According to r2SCAN ΔSCF, the S_N-Ca_Ga associate in GaN (gallium nitride) (charge 0, atom: Ga with 3 N at 1.91 to 1.93 Å and 1 S at 2.23 Å, 2.2 Å from the defect) (remark: such values missed their lab check, which had only other elements) has an EB(Ga 2p) − EB(Ga 2p, perfect crystal) of 0.37 eV, an initial-state contribution to the Ga 2p core-level shift relative to the perfect crystal of 0.48 eV and a final-state term of the Ga 2p CLS (referenced to the defect-free bulk) of -0.11 eV.
At the HSE06 ΔSCF on r2SCAN geometries level, a Ga atom (with a share of the trapped electrons; neighbours O at 1.89, 1.90 and 1.93 Å; nearest metal Ga at 2.52 Å; 4.05 Å from the defect) at an O vacancy holding one H (charge -1; as H on metal; the missing O was bonded to 3 Ga; nearest metals Ga at 2.0 Å, Ga at 2.0 Å, Ga at 2.6 Å, Ga at 2.7 Å and Ga at 3.0 Å) in amorphous Ga₂O₃ (remark: not checked against measurements; a learned potential made the glass; metals trap two of the electrons; without the cell's charged background, about 0.2 eV higher per unit of positive charge) shows a Ga 2p BE shift vs. mean Ga BE of the defect-free film of -0.76 eV.
According to HSE06 ΔSCF on r2SCAN geometries, a Ga atom (neighbours O at 1.90, 1.91, 1.92, 1.93 and 1.96 Å; nearest metal Ga at 2.89 Å) in amorphous In-Ga oxide (In:Ga = 1:5) (defect-free, quenched sample 8) (remark: not checked against measurements; a learned potential made the glass) has a Ga 2p BE shift vs. mean Ga BE of the defect-free film of -0.23 eV.
According to LAK ΔSCF on r2SCAN geometries, a Ga atom (neighbours O at 1.82, 1.87, 1.95, 2.02 and 2.13 Å; nearest metal In at 3.03 Å) in amorphous In-Ga-O with In:Ga = 2:1 (defect-free, quenched sample 8) (remark: not checked against measurements; a learned potential made the glass) has a Ga 2p BE shift vs. mean Ga BE of the defect-free film of -0.14 eV.